According to HSE06, hexagonal MoTiCN [P-6, No. 174] has a computed bandgap energy of 0.0 eV.
At the r²SCAN level, orthorhombic ScLuCsF7 [Amm2, No. 38] shows an εs of 8.